Computed values

ordered SrHf₀.₅Zr₀.₅O₃ (space group Pmm2, orthorhombic) by DFT-PBE (remark: doubtful) → harmonic average of the effective mass of holes over crystal directions 1.696 m₀
InGa₃Al₂N₆ (space group Cm, monoclinic), +1% uniaxial deformation along [100] by DFT-PBEsol → harmonic average of the effective mass of holes over crystal directions 0.530 m₀, E_strain 0.886 meV atom⁻¹, uniaxial stress (tension positive) 2.535 GPa
Al3P2As (space group P3m1) by DFT-PBE → harmonic average of the effective mass of holes over crystal directions 0.308 m₀, Voigt–Reuss–Hill shear modulus 45.87 GPa, E_Hill 114.6 GPa, second-order elastic constant C11 145.6 GPa, second-order elastic constant C12 45.99 GPa
PbSi₅N₈ (space group Pm, monoclinic) by GFN1-xTB (tight binding) (remark: doubtful) → harmonic average of the effective mass of holes over crystal directions 2.039 m₀